Relaxed structures from a DFT study of these cases:
- the F-O pair (F off-centre on a vacant Co site and interstitial O) in Co (Fm-3m); 108-site supercell
- F off-centre on a vacant Co site in Co (Fm-3m); 108-site supercell
- interstitial O in Co (Fm-3m); 108-site supercell

They can include metastable forms, forms that only their symmetry keeps from distorting, and reference structures, such as a clean host or a free molecule. Many lattices were held, and may come from another functional. Learned potentials proposed many of the starting structures, and made any amorphous part.

A supercell with F in place of Co (107 Co and 1 F atoms, net moment 190.9 μB), relaxed in r2SCAN:
108
Lattice="0 -10.5386 0 -10.5386 0 0 0 0 -10.5386" pbc="T T T"
Co -5.269 -8.782 -10.535
Co 0 -3.513 -10.535
Co -5.269 -10.535 -8.782
Co -7.043 -8.782 -8.782
Co -3.496 -8.782 -8.782
F 0 -8.782 -8.782
Co -8.761 -7.004 -8.782
Co -5.269 -7.029 -8.782
Co -1.778 -7.004 -8.782
Co -7.028 -5.272 -8.782
Co -3.51 -5.272 -8.782
Co 0 -5.286 -8.782
Co -8.786 -3.513 -8.782
Co -5.269 -3.513 -8.782
Co -1.753 -3.513 -8.782
Co -7.028 -1.754 -8.782
Co -3.51 -1.754 -8.782
Co 0 -1.739 -8.782
Co -8.761 -0.021 -8.782
Co -1.778 -0.021 -8.782
Co -8.761 -8.782 -7.004
Co -5.269 -8.782 -7.029
Co -1.778 -8.782 -7.004
Co -7.022 -7.023 -7.023
Co -3.516 -7.023 -7.023
Co 0 -7.004 -7.004
Co -8.779 -5.266 -7.023
Co -5.269 -5.27 -7.026
Co -1.759 -5.266 -7.023
Co -7.026 -3.513 -7.026
Co -3.512 -3.513 -7.026
Co 0 -3.513 -7.029
Co -8.779 -1.76 -7.023
Co -5.269 -1.756 -7.026
Co -1.759 -1.76 -7.023
Co -7.022 -0.003 -7.023
Co -3.516 -0.003 -7.023
Co 0 -0.021 -7.004
Co -7.028 -8.782 -5.272
Co -3.51 -8.782 -5.272
Co 0 -8.782 -5.286
Co -8.779 -7.023 -5.266
Co -5.269 -7.026 -5.27
Co -1.759 -7.023 -5.266
Co -7.025 -5.268 -5.268
Co -3.514 -5.268 -5.268
Co 0 -5.272 -5.272
Co -8.782 -3.513 -5.27
Co -5.269 -3.513 -5.269
Co -1.756 -3.513 -5.27
Co -7.025 -1.757 -5.268
Co -3.514 -1.757 -5.268
Co 0 -1.754 -5.272
Co -8.779 -0.003 -5.266
Co -5.269 0 -5.27
Co -1.759 -0.003 -5.266
Co 0 -10.535 -3.513
Co -8.786 -8.782 -3.513
Co -5.269 -8.782 -3.513
Co -1.753 -8.782 -3.513
Co -7.026 -7.026 -3.513
Co -3.512 -7.026 -3.513
Co 0 -7.029 -3.513
Co -8.782 -5.27 -3.513
Co -5.269 -5.269 -3.513
Co -1.756 -5.27 -3.513
Co -7.026 -3.513 -3.513
Co -3.513 -3.513 -3.513
Co 0 -3.513 -3.513
Co -8.782 -1.756 -3.513
Co -5.269 -1.756 -3.513
Co -1.756 -1.756 -3.513
Co -7.026 0 -3.513
Co -3.512 0 -3.513
Co -7.028 -8.782 -1.754
Co -3.51 -8.782 -1.754
Co -8.779 -7.023 -1.76
Co -5.269 -7.026 -1.756
Co -1.759 -7.023 -1.76
Co -7.025 -5.268 -1.757
Co -3.514 -5.268 -1.757
Co 0 -5.272 -1.754
Co -8.782 -3.513 -1.756
Co -5.269 -3.513 -1.756
Co -1.756 -3.513 -1.756
Co -7.025 -1.757 -1.757
Co -3.514 -1.757 -1.757
Co 0 -1.754 -1.754
Co -8.779 -0.003 -1.76
Co -5.269 0 -1.756
Co -1.759 -0.003 -1.76
Co 0 -8.782 -1.739
Co -8.761 -8.782 -0.021
Co -1.778 -8.782 -0.021
Co -7.022 -7.023 -0.003
Co -3.516 -7.023 -0.003
Co 0 -7.004 -0.021
Co -8.779 -5.266 -0.003
Co -5.269 -5.27 0
Co -1.759 -5.266 -0.003
Co -7.026 -3.513 0
Co -3.512 -3.513 0
Co -8.779 -1.76 -0.003
Co -5.269 -1.756 0
Co -1.759 -1.76 -0.003
Co -7.022 -0.003 -0.003
Co -3.516 -0.003 -0.003
Co 0 -0.021 -0.021

A supercell with F in place of Co (107 Co and 1 F atoms, net moment 191 μB), relaxed in r2SCAN:
108
Lattice="0 -10.5386 0 -10.5386 0 0 0 0 -10.5386" pbc="T T T"
Co -7.046 -8.785 -8.785
Co -3.51 -8.794 -8.794
Co -8.741 -6.999 -8.79
Co -5.27 -7.029 -8.784
Co -1.79 -6.992 -8.815
Co -10.527 -5.272 -8.794
Co -7.025 -5.269 -8.782
Co -3.52 -5.262 -8.783
Co -8.783 -3.51 -8.782
Co -5.272 -3.51 -8.783
Co -1.753 -3.512 -8.784
Co -7.032 -1.75 -8.781
Co -3.513 -1.757 -8.782
Co -10.536 -1.736 -8.785
Co -8.779 -0.003 -8.779
Co -5.272 0.001 -8.782
Co -1.783 -0.041 -8.79
F -0.326 -8.456 -8.456
Co -8.741 -8.79 -6.999
Co -5.27 -8.784 -7.029
Co -1.79 -8.815 -6.992
Co -10.505 -6.992 -6.992
Co -7.018 -7.02 -7.02
Co -3.514 -7.029 -7.029
Co -8.78 -5.266 -7.021
Co -5.268 -5.269 -7.025
Co -1.754 -5.268 -7.029
Co -10.536 -3.512 -7.029
Co -7.024 -3.512 -7.025
Co -3.513 -3.514 -7.025
Co -8.776 -1.761 -7.021
Co -5.27 -1.758 -7.025
Co -1.762 -1.764 -7.02
Co -10.53 -0.041 -6.999
Co -7.021 -0.006 -7.021
Co -3.516 -0.002 -7.021
Co -10.527 -8.794 -5.272
Co -7.025 -8.782 -5.269
Co -3.52 -8.783 -5.262
Co -8.78 -7.021 -5.266
Co -5.268 -7.025 -5.269
Co -1.754 -7.029 -5.268
Co -7.024 -5.267 -5.267
Co -3.51 -5.272 -5.272
Co 0 -5.262 -5.262
Co -8.78 -3.511 -5.267
Co -5.268 -3.514 -5.269
Co -1.757 -3.514 -5.269
Co -7.023 -1.759 -5.266
Co -3.515 -1.759 -5.267
Co 0 -1.757 -5.269
Co -8.775 -0.007 -5.263
Co -5.271 -0.002 -5.267
Co -1.761 -0.002 -5.266
Co -8.783 -8.782 -3.51
Co -5.272 -8.783 -3.51
Co -1.753 -8.784 -3.512
Co -10.536 -7.029 -3.512
Co -7.024 -7.025 -3.512
Co -3.513 -7.025 -3.514
Co -8.78 -5.267 -3.511
Co -5.268 -5.269 -3.514
Co -1.757 -5.269 -3.514
Co -10.537 -3.51 -3.51
Co -7.025 -3.512 -3.512
Co -3.513 -3.514 -3.514
Co -8.781 -1.756 -3.509
Co -5.27 -1.757 -3.512
Co -1.758 -1.758 -3.512
Co -7.026 -0.001 -3.509
Co -3.515 -0.002 -3.511
Co 0 0.001 -3.51
Co -7.032 -8.781 -1.75
Co -3.513 -8.782 -1.757
Co -8.776 -7.021 -1.761
Co -5.27 -7.025 -1.758
Co -1.762 -7.02 -1.764
Co -7.023 -5.266 -1.759
Co -3.515 -5.267 -1.759
Co 0 -5.269 -1.757
Co -8.781 -3.509 -1.756
Co -5.27 -3.512 -1.757
Co -1.758 -3.512 -1.758
Co -7.027 -1.755 -1.755
Co -3.516 -1.759 -1.759
Co -0.001 -1.75 -1.75
Co -8.781 -0.001 -1.755
Co -5.273 -0.001 -1.756
Co -1.761 -0.006 -1.761
Co -10.536 -8.785 -1.736
Co -8.779 -8.779 -0.003
Co -5.272 -8.782 0.001
Co -1.783 -8.79 -0.041
Co -10.53 -6.999 -0.041
Co -7.021 -7.021 -0.006
Co -3.516 -7.021 -0.002
Co -8.775 -5.263 -0.007
Co -5.271 -5.267 -0.002
Co -1.761 -5.266 -0.002
Co -7.026 -3.509 -0.001
Co -3.515 -3.511 -0.002
Co 0 -3.51 0.001
Co -8.781 -1.755 -0.001
Co -5.273 -1.756 -0.001
Co -1.761 -1.761 -0.006
Co -7.027 -0.001 -0.001
Co -3.519 -0.007 -0.007
Co -0.003 -0.003 -0.003

A supercell with F in place of Co (107 Co and 1 F atoms, net moment 191.1 μB), relaxed in r2SCAN:
108
Lattice="0 -10.5386 0 -10.5386 0 0 0 0 -10.5386" pbc="T T T"
Co -5.269 -8.785 -10.537
Co -8.786 -5.266 -10.535
Co -1.753 -5.266 -10.535
Co 0 -3.503 -10.537
Co -8.779 -10.536 -8.782
Co -1.76 -10.536 -8.782
Co -7.03 -8.8 -8.782
Co -3.508 -8.8 -8.782
F 0 -8.083 -8.782
Co -8.713 -7.036 -8.782
Co -5.269 -7.025 -8.782
Co -1.825 -7.036 -8.782
Co -7.02 -5.26 -8.782
Co -3.519 -5.26 -8.782
Co 0 -5.225 -8.782
Co -8.783 -3.503 -8.782
Co -5.269 -3.508 -8.782
Co -1.755 -3.503 -8.782
Co -7.031 -1.75 -8.782
Co -3.507 -1.75 -8.782
Co 0 -1.729 -8.782
Co -5.269 -0.006 -8.782
Co 0 -10.536 -7.023
Co -8.741 -8.799 -6.984
Co -5.269 -8.785 -7.028
Co -1.798 -8.799 -6.984
Co -7.019 -7.02 -7.021
Co -3.519 -7.02 -7.021
Co 0 -7.036 -6.957
Co -8.786 -5.266 -7.029
Co -5.269 -5.263 -7.024
Co -1.753 -5.266 -7.029
Co -7.029 -3.509 -7.026
Co -3.509 -3.509 -7.026
Co 0 -3.503 -7.027
Co -8.781 -1.752 -7.024
Co -5.269 -1.76 -7.024
Co -1.758 -1.752 -7.024
Co -7.019 -0.01 -7.02
Co -3.52 -0.01 -7.02
Co -7.023 -8.784 -5.266
Co -3.516 -8.784 -5.266
Co 0 -8.8 -5.274
Co -8.778 -7.02 -5.263
Co -5.269 -7.024 -5.268
Co -1.761 -7.02 -5.263
Co -7.026 -5.267 -5.27
Co -3.512 -5.267 -5.27
Co 0 -5.26 -5.264
Co -8.782 -3.509 -5.273
Co -5.269 -3.514 -5.269
Co -1.756 -3.509 -5.273
Co -7.024 -1.76 -5.268
Co -3.515 -1.76 -5.268
Co 0 -1.75 -5.275
Co -8.776 -0.01 -5.262
Co -5.269 -0.004 -5.268
Co -1.762 -0.01 -5.262
Co -8.784 -8.785 -3.513
Co -5.269 -8.785 -3.513
Co -1.754 -8.785 -3.513
Co -7.024 -7.024 -3.513
Co -3.515 -7.024 -3.513
Co 0 -7.025 -3.513
Co -8.78 -5.263 -3.513
Co -5.269 -5.268 -3.513
Co -1.758 -5.263 -3.513
Co -7.025 -3.514 -3.513
Co -3.513 -3.514 -3.513
Co 0 -3.508 -3.513
Co -8.781 -1.76 -3.513
Co -5.269 -1.76 -3.513
Co -1.758 -1.76 -3.513
Co -7.024 -0.004 -3.513
Co -3.514 -0.004 -3.513
Co 0 -0.006 -3.513
Co -7.023 -8.784 -1.759
Co -3.516 -8.784 -1.759
Co 0 -8.8 -1.752
Co -8.778 -7.02 -1.763
Co -5.269 -7.024 -1.758
Co -1.761 -7.02 -1.763
Co -7.026 -5.267 -1.756
Co -3.512 -5.267 -1.756
Co 0 -5.26 -1.762
Co -8.782 -3.509 -1.753
Co -5.269 -3.514 -1.757
Co -1.756 -3.509 -1.753
Co -7.024 -1.76 -1.758
Co -3.515 -1.76 -1.758
Co 0 -1.75 -1.751
Co -8.776 -0.01 -1.764
Co -5.269 -0.004 -1.758
Co -1.762 -0.01 -1.764
Co 0 -7.036 -0.069
Co 0 -10.536 -0.003
Co -8.741 -8.799 -0.042
Co -1.798 -8.799 -0.042
Co -7.019 -7.02 -0.004
Co -3.519 -7.02 -0.004
Co -5.269 -5.263 -0.002
Co -7.029 -3.509 0
Co -3.509 -3.509 0
Co -8.781 -1.752 -0.002
Co -5.269 -1.76 -0.001
Co -1.758 -1.752 -0.002
Co -7.019 -0.01 -0.006
Co -3.52 -0.01 -0.006

A supercell with interstitial F (108 Co and 1 F atoms, net moment 192.7 μB), relaxed in r2SCAN:
109
Lattice="0 -10.5386 0 -10.5386 0 0 0 0 -10.5386" pbc="T T T"
Co -3.513 -8.782 -9.033
Co -10.511 -8.782 -8.819
Co -7.053 -8.782 -8.819
Co -8.782 -7.013 -8.795
Co -5.286 -7.009 -8.799
Co -1.74 -7.009 -8.799
Co -10.53 -5.261 -8.792
Co -7.034 -5.261 -8.792
Co -3.513 -5.242 -8.819
Co -8.782 -3.513 -8.792
Co -5.282 -3.513 -8.795
Co -1.744 -3.513 -8.795
Co -10.53 -1.765 -8.792
Co -7.034 -1.765 -8.792
Co -3.513 -1.784 -8.819
Co -8.782 -0.013 -8.795
Co -5.286 -0.017 -8.799
Co -1.74 -0.017 -8.799
Co -8.782 -8.782 -7.026
Co -5.52 -8.782 -7.026
F -3.513 -8.782 -7.026
Co -1.506 -8.782 -7.026
Co -10.511 -6.989 -7.026
Co -7.053 -6.989 -7.026
Co -3.513 -6.775 -7.026
Co -8.782 -5.251 -7.026
Co -5.306 -5.242 -7.026
Co -1.72 -5.242 -7.026
Co -10.521 -3.513 -7.026
Co -7.044 -3.513 -7.026
Co -3.513 -3.513 -7.026
Co -8.782 -1.774 -7.026
Co -5.306 -1.784 -7.026
Co -1.72 -1.784 -7.026
Co -3.513 -0.251 -7.026
Co -10.511 -0.037 -7.026
Co -7.053 -0.037 -7.026
Co -8.782 -7.013 -5.256
Co -5.286 -7.009 -5.252
Co -1.74 -7.009 -5.252
Co -10.53 -5.261 -5.259
Co -7.034 -5.261 -5.259
Co -8.782 -3.513 -5.26
Co -5.282 -3.513 -5.256
Co -1.744 -3.513 -5.256
Co -10.53 -1.765 -5.259
Co -7.034 -1.765 -5.259
Co -8.782 -0.013 -5.256
Co -5.286 -0.017 -5.252
Co -1.74 -0.017 -5.252
Co -10.511 -8.782 -5.233
Co -7.053 -8.782 -5.233
Co -3.513 -5.242 -5.233
Co -3.513 -1.784 -5.233
Co -3.513 -8.782 -5.019
Co -8.782 -8.782 -3.495
Co -5.306 -8.782 -3.485
Co -1.72 -8.782 -3.485
Co -10.53 -7.015 -3.504
Co -7.034 -7.015 -3.504
Co -3.513 -6.989 -3.485
Co -8.782 -5.262 -3.506
Co -5.28 -5.261 -3.504
Co -1.746 -5.261 -3.504
Co -10.531 -3.513 -3.506
Co -7.033 -3.513 -3.506
Co -3.513 -3.513 -3.495
Co -8.782 -1.764 -3.506
Co -5.28 -1.765 -3.504
Co -1.746 -1.765 -3.504
Co -10.53 -0.01 -3.504
Co -7.034 -0.01 -3.504
Co -3.513 -0.037 -3.485
Co -10.521 -8.782 -1.756
Co -7.044 -8.782 -1.756
Co -3.513 -8.782 -1.756
Co -8.782 -7.016 -1.756
Co -5.282 -7.013 -1.756
Co -1.744 -7.013 -1.756
Co -10.531 -5.262 -1.756
Co -7.033 -5.262 -1.756
Co -3.513 -5.251 -1.756
Co -8.782 -3.513 -1.756
Co -5.279 -3.513 -1.756
Co -1.747 -3.513 -1.756
Co -10.531 -1.764 -1.756
Co -7.033 -1.764 -1.756
Co -3.513 -1.774 -1.756
Co -8.782 -0.01 -1.756
Co -5.282 -0.013 -1.756
Co -1.744 -0.013 -1.756
Co -8.782 -8.782 -0.018
Co -5.306 -8.782 -0.028
Co -1.72 -8.782 -0.028
Co -10.53 -7.015 -0.008
Co -7.034 -7.015 -0.008
Co -3.513 -6.989 -0.028
Co -8.782 -5.262 -0.007
Co -5.28 -5.261 -0.008
Co -1.746 -5.261 -0.008
Co -10.531 -3.513 -0.007
Co -7.033 -3.513 -0.007
Co -3.513 -3.513 -0.018
Co -8.782 -1.764 -0.007
Co -5.28 -1.765 -0.008
Co -1.746 -1.765 -0.008
Co -10.53 -0.01 -0.008
Co -7.034 -0.01 -0.008
Co -3.513 -0.037 -0.028

A supercell with interstitial F (108 Co and 1 F atoms, net moment 192.2 μB), relaxed in r2SCAN:
109
Lattice="0 -10.5386 0 -10.5386 0 0 0 0 -10.5386" pbc="T T T"
F -6.147 -0.878 -9.66
Co -8.8 -10.524 -8.768
Co -1.762 -10.537 -8.781
Co -7.04 -8.764 -8.768
Co -0.008 -8.776 -8.774
Co -3.45 -8.719 -8.782
Co -8.789 -7.017 -8.774
Co -5.268 -7.031 -8.781
Co -1.742 -7.011 -8.776
Co -7.027 -5.264 -8.781
Co -3.506 -5.278 -8.774
Co -0.015 -5.284 -8.776
Co -8.845 -3.575 -8.782
Co -5.255 -3.531 -8.768
Co -1.748 -3.519 -8.774
Co -10.533 -1.758 -8.781
Co -3.495 -1.771 -8.768
Co -5.052 -10.321 -8.565
Co -7.243 -1.974 -8.565
Co -7.04 -10.524 -7.008
Co -0.008 -10.531 -7.019
Co -8.788 -8.776 -7.02
Co -1.745 -8.768 -7.011
Co -5.269 -8.719 -6.963
Co -7.034 -7.017 -7.019
Co -3.498 -7.014 -7.011
Co -0.002 -7.023 -7.019
Co -8.797 -5.281 -7.011
Co -5.261 -5.278 -7.019
Co -1.754 -5.272 -7.019
Co -7.026 -3.575 -6.963
Co -3.507 -3.519 -7.02
Co -0.012 -3.527 -7.011
Co -8.845 -1.757 -6.963
Co -5.255 -1.771 -7.008
Co -1.748 -1.764 -7.019
Co -3.45 0 -6.963
Co -8.789 -10.531 -5.261
Co -5.268 -10.537 -5.275
Co -1.742 -10.533 -5.254
Co -7.034 -8.776 -5.261
Co -3.498 -8.768 -5.258
Co -0.002 -8.775 -5.267
Co -8.789 -7.023 -5.267
Co -5.264 -7.011 -5.254
Co -1.752 -7.022 -5.265
Co -7.031 -5.284 -5.254
Co -3.506 -5.272 -5.267
Co -0.004 -5.273 -5.265
Co -8.797 -3.527 -5.258
Co -5.261 -3.519 -5.261
Co -1.754 -3.52 -5.267
Co -7.027 -1.758 -5.275
Co -3.506 -1.764 -5.261
Co -0.015 -1.762 -5.254
Co -7.027 -10.537 -3.508
Co -3.506 -10.531 -3.521
Co -0.015 -10.533 -3.528
Co -8.797 -8.768 -3.524
Co -5.261 -8.776 -3.521
Co -1.754 -8.775 -3.515
Co -7.031 -7.011 -3.528
Co -3.506 -7.023 -3.515
Co -0.004 -7.022 -3.517
Co -8.789 -5.272 -3.515
Co -5.264 -5.284 -3.528
Co -1.752 -5.273 -3.517
Co -7.034 -3.519 -3.521
Co -3.498 -3.527 -3.524
Co -0.002 -3.52 -3.515
Co -8.789 -1.764 -3.521
Co -5.268 -1.758 -3.508
Co -1.742 -1.762 -3.528
Co -5.255 -10.524 -1.774
Co -1.748 -10.531 -1.763
Co -3.507 -8.776 -1.762
Co -0.012 -8.768 -1.771
Co -7.026 -8.719 -1.819
Co -8.797 -7.014 -1.771
Co -5.261 -7.017 -1.763
Co -1.754 -7.023 -1.763
Co -7.034 -5.278 -1.763
Co -3.498 -5.281 -1.771
Co -0.002 -5.272 -1.763
Co -5.269 -3.575 -1.819
Co -8.788 -3.519 -1.762
Co -1.745 -3.527 -1.771
Co -7.04 -1.771 -1.774
Co -3.45 -1.757 -1.819
Co -0.008 -1.764 -1.763
Co -8.845 0 -1.819
Co -7.243 -10.321 -0.218
Co -5.052 -1.974 -0.218
Co -10.533 -10.537 -0.001
Co -3.495 -10.524 -0.014
Co -5.255 -8.764 -0.014
Co -1.748 -8.776 -0.008
Co -8.845 -8.719 0
Co -7.027 -7.031 -0.001
Co -3.506 -7.017 -0.008
Co -0.015 -7.011 -0.006
Co -8.789 -5.278 -0.008
Co -5.268 -5.264 -0.001
Co -1.742 -5.284 -0.006
Co -3.45 -3.575 0
Co -7.04 -3.531 -0.014
Co -0.008 -3.519 -0.008
Co -8.8 -1.771 -0.014
Co -1.762 -1.758 -0.001

A supercell with F in place of Co and interstitial O (107 Co, 1 F and 1 O atoms, net moment 191.4 μB), relaxed in r2SCAN:
109
Lattice="0 -10.5386 0 -10.5386 0 0 0 0 -10.5386" pbc="T T T"
Co -8.691 -8.782 -10.525
Co -1.848 -8.782 -10.525
Co 0 -6.935 -10.525
Co 0 -0.091 -10.525
F 0 -8.782 -9.607
Co -7.001 -8.782 -8.782
Co -3.537 -8.782 -8.782
Co -8.712 -6.956 -8.782
Co -5.269 -7.016 -8.786
Co -1.826 -6.956 -8.782
Co -7.013 -5.256 -8.785
Co -3.526 -5.256 -8.785
Co 0 -5.245 -8.782
Co -8.772 -3.513 -8.786
Co -5.269 -3.513 -8.789
Co -1.766 -3.513 -8.786
Co -7.013 -1.769 -8.785
Co -3.526 -1.769 -8.785
Co 0 -1.781 -8.782
Co -8.712 -0.07 -8.782
Co -1.826 -0.07 -8.782
Co -5.269 -0.01 -8.786
O 0 -8.782 -7.172
Co -8.637 -8.782 -7.041
Co -5.269 -8.782 -7.015
Co -1.901 -8.782 -7.041
Co -7.002 -7.005 -7.015
Co -3.536 -7.005 -7.015
Co 0 -6.881 -7.041
Co -5.269 -5.255 -7.019
Co -8.762 -5.246 -7.015
Co -1.777 -5.246 -7.015
Co -7.012 -3.513 -7.019
Co -3.527 -3.513 -7.019
Co 0 -3.513 -7.015
Co -8.762 -1.78 -7.015
Co -5.269 -1.771 -7.019
Co -1.777 -1.78 -7.015
Co 0 -0.145 -7.041
Co -7.002 -0.02 -7.015
Co -3.536 -0.02 -7.015
Co -7.013 -8.782 -5.258
Co -3.526 -8.782 -5.258
Co -8.762 -7.006 -5.262
Co -5.269 -7.018 -5.258
Co -1.776 -7.006 -5.262
Co -7.018 -5.262 -5.261
Co -3.52 -5.262 -5.261
Co 0 -5.256 -5.258
Co -8.774 -3.513 -5.258
Co -5.269 -3.513 -5.254
Co -1.764 -3.513 -5.258
Co -7.018 -1.764 -5.261
Co -3.52 -1.764 -5.261
Co 0 -1.77 -5.258
Co -8.762 -0.02 -5.262
Co -5.269 -0.008 -5.258
Co -1.776 -0.02 -5.262
Co 0 -8.782 -5.203
Co -8.773 -8.782 -3.519
Co -5.269 -8.782 -3.507
Co -1.765 -8.782 -3.519
Co -7.026 -7.022 -3.511
Co -3.512 -7.022 -3.511
Co 0 -7.017 -3.519
Co -8.778 -5.27 -3.511
Co -5.269 -5.267 -3.509
Co -1.76 -5.27 -3.511
Co -7.024 -3.513 -3.509
Co -3.515 -3.513 -3.509
Co 0 -3.513 -3.507
Co -8.778 -1.756 -3.511
Co -5.269 -1.758 -3.509
Co -1.76 -1.756 -3.511
Co -7.026 -0.004 -3.511
Co -3.512 -0.004 -3.511
Co 0 -0.009 -3.519
Co -7.018 -8.782 -1.765
Co -3.52 -8.782 -1.765
Co 0 -8.782 -1.822
Co -8.783 -7.027 -1.758
Co -5.269 -7.019 -1.765
Co -1.755 -7.027 -1.758
Co -7.024 -5.267 -1.762
Co -3.515 -5.267 -1.762
Co 0 -5.262 -1.765
Co -8.775 -3.513 -1.765
Co -5.269 -3.513 -1.764
Co -1.763 -3.513 -1.765
Co -7.024 -1.759 -1.762
Co -3.515 -1.759 -1.762
Co 0 -1.764 -1.765
Co -8.783 0.001 -1.758
Co -5.269 -0.007 -1.765
Co -1.755 0.001 -1.758
Co -5.269 -8.782 -0.016
Co -7.012 -7.014 -0.013
Co -3.527 -7.014 -0.013
Co -8.77 -5.255 -0.013
Co -5.269 -5.261 -0.01
Co -1.768 -5.255 -0.013
Co -7.018 -3.513 -0.01
Co -3.521 -3.513 -0.01
Co 0 -3.513 -0.016
Co -8.77 -1.771 -0.013
Co -5.269 -1.764 -0.01
Co -1.768 -1.771 -0.013
Co -7.012 -0.012 -0.013
Co -3.527 -0.012 -0.013

A supercell with F in place of Co and interstitial O (107 Co, 1 F and 1 O atoms, net moment 191.5 μB), relaxed in r2SCAN:
109
Lattice="0 -10.5386 0 -10.5386 0 0 0 0 -10.5386" pbc="T T T"
Co -7.053 -8.953 -8.783
Co -3.491 -8.818 -8.783
Co -8.952 -7.041 -8.791
O -7.039 -7.032 -8.776
Co -5.1 -7.025 -8.781
Co -1.821 -7.029 -8.787
Co -3.501 -5.24 -8.78
Co -0.022 -5.236 -8.785
Co -7.019 -5.103 -8.782
Co -8.803 -3.492 -8.784
Co -5.246 -3.488 -8.784
Co -1.757 -3.493 -8.783
Co -7.032 -1.751 -8.785
Co -3.49 -1.744 -8.783
Co -0.012 -1.734 -8.784
Co -8.8 -0.025 -8.784
Co -5.255 -0.017 -8.783
Co -1.748 -0.014 -8.783
F -0.08 -8.266 -8.699
Co -5.251 -8.805 -7.007
Co -1.793 -8.803 -6.978
Co -3.504 -7.019 -7
Co -1.759 -5.259 -7.018
Co -8.806 -5.244 -7.011
Co -5.246 -5.241 -7.003
Co -7.028 -3.494 -7.01
Co -3.505 -3.5 -7.019
Co -0.008 -3.502 -7.024
Co -8.787 -1.758 -7.017
Co -5.262 -1.756 -7.021
Co -1.757 -1.756 -7.015
Co -7.025 -0.023 -7.003
Co -3.508 -0.012 -7.017
Co -0.002 -0.02 -7.002
Co -8.765 -8.821 -6.949
Co -7.022 -7.019 -6.852
Co -0.011 -7.006 -6.938
Co -3.507 -8.789 -5.264
Co -0.007 -8.8 -5.268
Co -3.509 -5.258 -5.262
Co -0.007 -5.252 -5.255
Co -7.026 -5.243 -5.251
Co -8.786 -3.507 -5.267
Co -5.264 -3.504 -5.262
Co -1.758 -3.506 -5.267
Co -7.023 -1.761 -5.258
Co -3.509 -1.758 -5.263
Co -0.003 -1.758 -5.268
Co -8.781 -0.019 -5.252
Co -5.263 -0.01 -5.265
Co -1.759 -0.014 -5.257
Co -7.023 -8.803 -5.246
Co -8.8 -7.014 -5.242
Co -5.249 -7.023 -5.25
Co -1.764 -7.018 -5.249
Co -8.793 -8.79 -3.514
Co -5.26 -8.793 -3.514
Co -1.754 -8.792 -3.515
Co -7.023 -7.022 -3.513
Co -3.505 -7.025 -3.514
Co -0.014 -7.024 -3.512
Co -8.788 -5.256 -3.511
Co -5.261 -5.26 -3.512
Co -1.76 -5.258 -3.512
Co -7.022 -3.504 -3.512
Co -3.509 -3.508 -3.511
Co -0.003 -3.507 -3.511
Co -8.785 -1.765 -3.513
Co -5.26 -1.759 -3.512
Co -1.756 -1.762 -3.512
Co -7.022 -0.017 -3.514
Co -3.508 -0.008 -3.514
Co -0.002 -0.01 -3.513
Co -7.023 -8.802 -1.779
Co -3.507 -8.791 -1.764
Co -0.008 -8.797 -1.755
Co -8.795 -7.017 -1.782
Co -5.249 -7.026 -1.776
Co -1.767 -7.021 -1.779
Co -3.508 -5.262 -1.763
Co -0.006 -5.259 -1.766
Co -7.023 -5.248 -1.772
Co -8.784 -3.508 -1.758
Co -5.261 -3.507 -1.762
Co -1.756 -3.509 -1.757
Co -7.021 -1.76 -1.768
Co -3.507 -1.759 -1.762
Co -0.001 -1.756 -1.758
Co -8.78 -0.017 -1.776
Co -5.262 -0.009 -1.763
Co -1.758 -0.014 -1.771
Co -7.02 -7.024 -0.166
Co -8.773 -8.818 -0.07
Co -0.015 -7.003 -0.087
Co -5.249 -8.806 -0.019
Co -1.787 -8.801 -0.045
Co -3.502 -7.023 -0.024
Co -1.76 -5.261 -0.006
Co -8.802 -5.246 -0.014
Co -5.244 -5.246 -0.021
Co -7.024 -3.495 -0.018
Co -3.503 -3.503 -0.006
Co -0.006 -3.503 -0.003
Co -8.785 -1.758 -0.013
Co -5.259 -1.756 -0.008
Co -1.755 -1.756 -0.012
Co -7.023 -0.021 -0.025
Co -3.507 -0.013 -0.01
Co -0.002 -0.012 -0.02
